When an individual tungsten atom adsorbed on the (111) surface of aluminum under an equibiaxial compressive strain of 1.5% is calculated with RPBE (remark: the same calculation in r2SCAN+rVV10 missed its lab check on metal adatoms; the adatom is metastable, as it's lower once it enters or rearranges the surface), the adatom adsorption energy E_ads (gas-phase atom as zero, negative if bound) is -3.571 eV.
We ran RPBE on an individual gold atom adsorbed on the (110) surface of molybdenum under an equibiaxial compressive strain of 3% (remark: the same calculation in r2SCAN+rVV10 missed its lab check on metal adatoms) and found that its adatom adsorption energy E_ads (gas-phase atom as zero, negative if bound) is -3.124 eV.
We ran HSE06+D3(BJ)//r2SCAN+rVV10 on a single Pt adatom on bare InAs(110) (remark: the same calculation in r2SCAN+rVV10 missed its lab check on metal adatoms; the adatom is metastable, as it's lower once it enters or rearranges the surface) and found that its adatom adsorption energy E_ads (gas-phase atom as zero, negative if bound) is -4.628 eV.
When a palladium adatom on silver (100) is calculated with DFT (PBEsol) (remark: the same calculation in r2SCAN+rVV10 missed its lab check on metal adatoms), the adatom adsorption energy E_ads (gas-phase atom as zero, negative if bound) is -3.441 eV.
We ran r2SCAN+rVV10 on a single Bi adatom on monolayer MoTe2 (remark: this method missed its lab check on metal adatoms) and found that its adatom adsorption energy E_ads (gas-phase atom as zero, negative if bound) is -0.373 eV.
We ran r2SCAN+rVV10 on a tungsten adatom on vanadium (110) (remark: this method missed its lab check on metal adatoms; the slab's magnetism may be an artefact) and found that its adatom adsorption energy E_ads (gas-phase atom as zero, negative if bound) is -6.139 eV.
We ran HSE06+D3(BJ)//r2SCAN+rVV10 on an isolated Hf adatom on a 1T-ZrS2 monolayer (remark: the same calculation in r2SCAN+rVV10 missed its lab check on metal adatoms) and found that its adatom adsorption energy E_ads (gas-phase atom as zero, negative if bound) is -5.545 eV.
We ran DFT (PBEsol) on an aluminum adatom on tungsten (100) (remark: the same calculation in r2SCAN+rVV10 missed its lab check on metal adatoms) and found that its adatom adsorption energy E_ads (gas-phase atom as zero, negative if bound) is -5.184 eV.